First-principles data

Compound; Space group; System; Functional; Remark; Result
the aqueous equilibrium [Ga(C3H3O4)(H2O)5]²⁺ ⇌ [Ga(C3H2O4)(H2O)4]⁺ + H2O + H⁺; -; ligand, in any protonation state: malonate; DLPNO-CCSD(T)/CBS//B3LYP-D4 plus ωB97M-V/SMD solvation with no outer waters and a literature proton hydration energy; "the same calculation in ωB97M-V/SMD missed its lab check; the method's mean absolute error on like measurements is 4.4 log units"; negative base-10 logarithm of the acid dissociation constant at 25 °C -5.7
Sc/Nb co-substituted Pca2₁ ZrO2 (Sc on 12.5% of cation sites, Nb on 12.5% of cation sites); -; zero stress, one Zr24Sc4Nb4O64 special quasirandom structure (SQS); r²SCAN+rVV10; -; "CN_eff(Sc) 6.6; average first-shell bond length of Sc 2.155 angstrom; CN_eff(Zr) 6.7; average first-shell bond length of Zr 2.141 angstrom; CN_eff(Nb) 6.4; average first-shell bond length of Nb 2.039 angstrom"
amorphous Si2N2O with 1.7 NH2, 3.4 OH and 3.4 NH per nm²; -; reaction N-H* + Si2H6 → N-SiH2(SiH3)* + H2, 1.18 nm² cell; optB88-vdW//r²SCAN+rVV10; "r2SCAN+rVV10 missed its lab check on barriers; its edge-sharing tetrahedra may be unusually reactive; one patch of a glass that a learned potential made; the slab has a lower form"; "activation energy from the adsorbed state 1.57 eV; transition-state energy relative to the separated reactants 1.00 eV"
argutite (germanium(IV) oxide); -; B atom occupying a Ge lattice site; DD-RSH-CAM; "the host's gap may be too wide; this method missed its lab check"; "(3+/2+) triple donor level above the valence band 1.48 eV; (3+/2+) triple donor level below the conduction band 3.75 eV; (0/1-) acceptor level above the valence band 2.20 eV; (0/1-) acceptor level below the conduction band 3.04 eV"
H2F3⁻-induced splitting of Si(OSiH3)2(OH)-OSiH3 (SiO2 model cluster) at its Si–O bond under aqueous conditions; -; associative pathway, 3 additional explicit waters, etchant concentration 1 mol/L; ωB97M-V/SMD//B3LYP-D4; this method missed its lab check; "ΔG of the reactant complex vs. separated reactants (25 °C) 27.0 kJ mol⁻¹; ΔG‡(TS1) relative to separated reactants (Si–F formation + 2 H transfers, 25 °C) 43.9 kJ mol⁻¹; ΔG(INT1, adduct) at 25 °C relative to separated reactants 35.1 kJ mol⁻¹; G(TS2) − G(separated reactants) for H transfer at 25 °C 38.3 kJ mol⁻¹; ΔG of the second intermediate vs. separated reactants (adduct, 25 °C) 34.9 kJ mol⁻¹; free energy of the third transition state (Si-O bond breaking) with respect to the isolated reactants at 25 °C 38.5 kJ mol⁻¹"
gaseous TiF4(OH2); -; name: aquatetrafluorotitanium; binary-encounter-Bethe (BEB) theory on Hartree-Fock orbitals with an ωB97M-V threshold; "not checked against measurements; Hartree-Fock's electronic state may differ from DFT's"; "200 eV total electron ionisation (EI) cross-section 7.88 Å²; 500 eV total electron ionisation (EI) cross-section 5.31 Å²; 1000 eV total electron ionisation (EI) cross-section 3.41 Å²"
F-terminated Si(100)-(2×1) (one F per dimer atom); -; "C atom (in C2H4O2; bonded to 2 O and C, and to Si of the surface) of reacted acetic acid (inserted into a surface Si-Si bond), surface concentration Γ = 0.85 nm⁻²"; PBEsol ΔSCF on r²SCAN+rVV10 geometries; other products may be lower; E_B(C 1s) (adsorbate-free surface E_vac = 0, calibrated to one experimental line) 293.42 eV
gaseous PHBr2; -; name: dibromophosphine; CCSD(T)//ωB97X-D3(BJ); "not checked against measurements; spin-contaminated"; vertical detachment energy of the anion 3.75 eV
a-In–Ga–Zn–O with cation ratio In:Ga:Zn = 3:1:2; -; O atom (bonded to 1 Ga and 3 Zn at 1.92 to 2.02 Å), pristine structure from quench run 3; r²SCAN with semicore states; "such values missed their lab check; a learned potential made the glass"; ¹⁷O C_Q 0.74 MHz
bare Mo(110); -; "surface Mo atom (bonded to 10 Mo, and to C of the adsorbate; level with the adsorbate-free surface's top heavy atom; one of 2 alike) beside the adsorbed product of the step Co(C5H5)(CO)* → Co(C5H5)* + CO* (earlier: CoCp(CO)2 dissociates at its bond to CO), coverage 0.89 per nm²"; RPBE ΔSCF on r²SCAN+rVV10 geometries; "its lab check passed, but had no case like this; the product may have lower forms"; "Mo 3d5/2 core-level binding energy relative to E_F (calibrated against one experimental peak) 227.71 eV; Mo 3d5/2 CLS relative to the substrate component -0.18 eV"
bare W(110); -; "reaction HfCl4 → HfCl3* + Cl* at a full inhibitor layer of methanesulfonic acid (bound by MeSO3H → CH3SO3* + ½ H2; 6.1 per nm²), less one molecule per cell,, 1.48 nm² cell, gas at 10 Pa"; transition-state theory on optB88-vdW//r²SCAN+rVV10; "not checked against measurements; from a constrained structure, not a true saddle; the inhibitors move aside, over an unknown barrier; the top may be a constrained point on the way into the layer; with estimated vibrations"; "Arrhenius activation energy of the reaction from the adsorbed state at 250 °C 0.87 eV; common logarithm of the forward reaction rate coefficient (per second, from the adsorbed state) at 250 °C 5.1; log10 of the rate constant of the reverse reaction in s⁻¹ at 250 °C 4.6; base-10 logarithm of the per-site forward rate in s⁻¹ at 250 °C, assuming no reverse reaction 2.9"
clean TiN (100) facet; -; "RuO4 adsorbed on a full inhibitor layer of pyridine (bound by pyridine → C5H4N* + ½ H2; 4.5 per nm²), 1.78 nm² supercell"; optB88-vdW//r²SCAN+rVV10; "not checked against measurements; its electronic state is in doubt; the adsorbed precursor is ionized, so this holds only at about one per cell"; energy of molecular adsorption, with negative values meaning bound -1.63 eV
gas-phase reaction AlH2(CH3CH(CH3)O) → AlH2(CH3) + CH3CHO; -; -; ωB97M(2)//PBE0-D3(BJ); not checked against measurements; reaction enthalpy Δ_rH at T = 298 K 175.6 kJ mol⁻¹
amorphous SiO2 with 4.1 OH per nm²; -; "C atom (in C12H33HfN4; bonded to 2 H, N and C; C-N 1.46 Å, C-C 1.53 Å; one of 3 alike) of reacted Hf(NEtMe)4 (turned into C12H33HfN4 (with H from the slab, on O)), coverage 0.69 per nm²"; PBEsol ΔSCF on r²SCAN+rVV10 geometries; "not checked against measurements; one small patch, and a learned potential made the glass; the surface is metastable, as it has a lower form; other products may be lower"; C 1s binding energy shift relative to C bonded to 2 H, N and C in gas-phase Hf(NEtMe)4 -0.64 eV
amorphous InGaZnO4 (cooled at 3 K/ps); -; "Ga atom (bonded to 5 O; to 4 O without the defect; 3.25 Å from the defect) at an O vacancy holding one H (charge -1; as H on metal; the missing O was bonded to 2 In and 1 Zn; nearest metals Zn at 1.4 Å, Ga at 1.5 Å, In at 2.4 Å, Zn at 2.9 Å and Zn at 3.5 Å)"; HSE06 on r²SCAN geometries; "such values missed their lab check; a learned potential made the glass; metals trap two of the electrons, and in HSE06 such forms are almost never as stable as charge +1"; ⁷¹Ga C_Q 12.7 MHz
regular Si-O bond near the interface of SiO2 on Si0.75Ge0.25(001) strained to Si; -; 0.6 Å into the Si0.75Ge0.25 from interface 1, total charge 0, reaction: Si-O + H2O → Si-OH + H-O; HISS + transition-state theory with a kT/h prefactor; "one path at one site in one model; not checked against measurements"; "log10(k_f/s⁻¹) with zero-point energy correction at 125 °C -6.9; log10(k_f/s⁻¹) with zero-point energy correction at 400 °C 1.4"
neutral Cr atom interacting with a neutral Sr atom in vacuum; -; lowest-lying state found, classical elastic scattering, repulsive part of the interaction, vs. relative kinetic energy; scalar-relativistic r²SCAN; not checked against measurements; "cross section for momentum transfer at an energy of 100 eV 3.91 Å²; cross section for momentum transfer at an energy of 300 eV 2.42 Å²; cross section for momentum transfer at an energy of 1000 eV 1.31 Å²; cross section for momentum transfer at an energy of 3000 eV 0.651 Å²"
4H-SiC; P63mc; B on C's site, 4H polytype, charge +1, spin 1, on the quasi-cubic site of C, about Cs symmetry, nucleus: Si with 4 C at 1.88 to 1.90 Å, 3.21 Å from the atom with the most spin; HSE06; the ground state is unsure; "Voronoi spin population of the atom 0.008 electrons; atomic s spin population ρ_s (PAW sphere) -0.001 electrons; N_p↑ − N_p↓ in the atom's PAW sphere 0.008 electrons; integrated d spin density inside the atomic PAW sphere 0.003 electrons"
gaseous Nb(O)H; -; name: hydridooxoniobium; ωB97M-V//ωB97X-D3(BJ); -; change in cation energy upon geometry optimization from the neutral structure -0.11 eV
neutral Na atom interacting with a neutral As atom in vacuum; -; lowest-energy electronic solution found, vs. two non-interacting atoms; scalar-relativistic PBE0; not checked against measurements; "pair interaction energy at an interatomic distance of 0.5 Å 733.5 eV; pair interaction energy at an interatomic distance of 0.6 Å 432.4 eV; pair interaction energy at an interatomic distance of 0.7 Å 258.5 eV; pair interaction energy at an interatomic distance of 0.8 Å 153.5 eV; pair interaction energy at an interatomic distance of 0.9 Å 93.17 eV; pair interaction energy at an interatomic distance of 1 Å 58.54 eV"
substitutional Si on the Hf site in the TiN(001)/m-HfO2(010)/TiN(001) MIM stack, O-rich by 7.5 per nm²; -; within the monoclinic HfO2 layer, d = 3.4 Å from the electrode's outermost plane, interface 1, 7 O neighbours, 9.4×10¹³ cm^-2; LAK; "one site in one model; the defect moves or rebonds away from this site; includes a wider rearrangement of the stack; another form of the defect shifts it differently; only its sign was checked against measurements"; electron Schottky barrier shift (positive if the effective work function rises) -0.14 eV
wurtzite ZnO doped with 16.7% Mg on the cation sites; -; Zn40Mg8O48 SQS (one configuration), (0001) film strained biaxially by -3%, homogeneous +P to -P or reverse switching through the layered hexagonal structure; r²SCAN; -; c-axis spontaneous polarization, half the polarization change on switching 96.7 μC/cm²
monoclinic hafnium(IV) oxide; P21/c, #14; interstitial Mo, total spin moment of 0 μB in the 0 charge state and 1 μB in the -1 charge state, with a metastable structure in the 0 charge state; r²SCAN; "a lower electronic state was found; such barriers missed their lab check, and real ones can be far lower"; classical electron capture barrier at charge 0 from the configuration coordinate diagram 0.12 eV
gas-phase dissociation Mo(tBu)Cl5 → Mo(tBu)Cl4 + Cl; -; -; B2GP-PLYP-D3(BJ)//ωB97X-D3(BJ); "not checked against measurements; the neutral has a lower form"; dissociation energy at 0 K 1.64 eV